Computed values

When trigonal ZrMo₂O₈ [No. 164] is calculated with r2SCAN0, the calculated band gap is 5.60 eV.

We ran PBEsol+DMFT on Ti2CrPt9 [P4/mmm] (-3% biaxial strain in the (110) plane) and found that its calculated band gap is 0.00 eV.

When orthorhombic YPdGeSi [No. 63] is calculated with DFT (r2SCAN), the calculated band gap is 0.00 eV.

When orthorhombic K₂CdSiTe₄ [No. 42] (+1.5% biaxial strain in the (010) plane) is calculated with hybrid DFT (HSE06), the calculated band gap is 1.41 eV.